DFT results

DFT (r2SCAN) gives Mg on Ga's site near the interface of amorphous HfO2 on amorphous InGaZnO4 (3.1 Å into the amorphous InGaZnO4 from interface 1) (remark: one site in one model; a metastable level in HSE06; the glass itself may hold the carrier; involves a charge at which the stack's own anions bond to each other; the same calculation in HSE06 missed its lab check) an ε(+1/0) − E_VBM, a-InGaZnO₄ of 0.61 eV.